Simulation summary

With r2SCAN, we obtain for a neutral sodium self-interstitial (Na_i) in NaSrLaBr6 (P3, #143) (27-atom host supercell) a largest shift of a host atom of 1.113 Å.
Calculations on palladium-site niobium (Nb_Pd) in TiPdGe (P-62m, #189) (5.56% Nb-doped) with r2SCAN yield a density of states within about 0.4 eV of the Fermi level of 0.564 states/eV per atom.
With r2SCAN+SOC, we obtain for a neutral platinum-on-yttrium antisite (Pt_Y) in Y2Pt3AlSi4 (P-4m2, #115) (30-atom cell, μi = μi(pure element)) (remark: doubtful: it includes the strain energy of another functional's geometry) a formation energy of 3.5 eV.
With HSE06, we obtain for VZn2CdGa3 (C2/m, #12) (remark: doubtful: the cell and its end members may not have kept one structure) an energy of mixing from VZn3Ga3 and VCd3Ga3 in the R-3m structure of 12.55 meV/atom.
With r2SCAN, we obtain for a neutral vacancy on the scandium sublattice (V_Sc) in ScGe2 (C2/c, #15) (48-atom supercell, Ge-rich conditions) a formation energy of 2.1 eV.
Calculations on a (010)-oriented surface of wurtzite-stannite Cu2CdGeSe4 (13.7 Å slab) with r2SCAN yield a surface energy of 0.5 J/m2.
With PBEsol, we obtain for SrCoSi (P4/nmm) (remark: without LO-TO splitting) a highest zone-center phonon of 399 cm-1.
With HSE06, we obtain for a (001)-oriented surface of TiVSi4 (C2/m, #12) (21.2 Å slab) a density of states within about 0.2 eV of the Fermi level of 0.281 states/eV per atom.
Calculations on a neutral Mg vacancy in Mg2CrAl3S8 (R-3m) (28-atom cell) with HSE06 yield a computed widest gap near the Fermi level of 1.462 eV, a computed gap between filled and empty levels of 0.182 eV, a net spin moment of the cell of 7.999 μB and a largest spin moment on one atom of 3.027 μB.
With SevenNet-0 (machine-learned potential), we obtain for Ni2PdAu3Zn6 (I4mm, #107) a shear modulus (Hill average) of 13.12 GPa, a Young's modulus (Hill average) of 38.06 GPa, a highest zone-centre vibration of the computed cell of 198.2 cm⁻¹, an energy of mixing from NiAu2Zn3 and NiPd2Zn3 in the P4/mmm structure of -5.733 meV/atom, a Poisson's ratio (Hill average) of 0.450 and a longitudinal speed of sound in a polycrystal of 3.545 km/s.
Calculations on a (110)-oriented surface of ordered In0.5Al0.5S (C2/m, #12) (15.2 Å slab) with HSE06 yield a computed smallest direct gap of 1.047 eV.
With PBEsol, we obtain for nitrogen-site silicon (Si_N) (site 1 of 5) in InAl5N5As (P3m1, #156) (substitution level 1/15) a substitution energy of 4.1 eV.
Calculations on Hg substituting for In in LiZrPdIn (F-43m) (1 in 8) with r2SCAN yield a substitution energy of 1.1 eV.
Calculations on palladium-site gallium (Ga_Pd) in BaPdCl4 (Pbcn, #60) (substitution level 1/4) with PBEsol+DMFT yield a largest lasting moment of a d shell in the paramagnet of 0.770 μB and a largest instantaneous moment of a d shell of 0.916 μB.
Calculations on a (10-10)-oriented surface of Pd2NiAu (R-3m, #166) (7.9 Å slab) with HISS yield a work function of 4.8 eV.
Calculations on vanadium-site magnesium (Mg_V) in tetragonal spinel ZnV2O4 (substitution level 1/8) with optPBE-vdW (remark: doubtful: it includes the strain energy of another functional's geometry) yield a substitution energy of -1.4 eV.
With r2SCAN, we obtain for PtAg (R-3m, #166) a formation energy of 0.0 eV/atom.
Calculations on a neutral vacancy on the selenium sublattice (V_Se) (site 1 of 3) in PdNb2Se6 (C2/m, #12) (45-atom host supercell) with rVV10 yield a density of states within about 0.4 eV of the Fermi level of 0.315 states/eV per atom.
Calculations on the (110) surface of Sr2AgZn (P4/mmm) (10.9 Å film) with HSE12 (remark: doubtful: it includes the strain energy of another functional's geometry) yield a surface energy of 0.5 J/m2.
Calculations on a (010)-oriented surface of Sr2CdTeO6 (C2/m, #12) (8.6 Å slab) with PBEsol yield an ionization potential of 6.1 eV.
With LDA, we obtain for W4Ge3Si5 (Amm2) a density of states within about 0.4 eV of the Fermi level of 0.183 states/eV per atom.
With r2SCAN+D3(BJ), we obtain for 1T-TaS2 a formation energy of -1.2 eV/atom. When TaS2 (hexagonal) is measured, the formation enthalpy is -354 kJ/mol (298 K).
With r2SCAN, we obtain for Ag substituting for Ge in kesterite Cu2ZnGeS4 (I-4) (1 in 5) a lattice constant a of 5.319 Å, a lattice constant c of 10.58 Å, a mean distance from the doped site to its 4 nearest neighbours of 2.449 Å and a change in volume per atom of 0.928 %.
Calculations on K3ZnF6 (P-1, #2) with MS1 yield a density of states within about 0.4 eV of the Fermi level of 0.590 states/eV per atom.